DFT results

Q: What does r2SCAN give for AlNbZn2 [P4/mmm, tetragonal]?
A: The density is 6.93 g/cm³, the energy above competing phases is -26 meV/atom, the cohesive energy is 3.57 eV/atom and the states at Fermi level is 0.21 per eV per atom.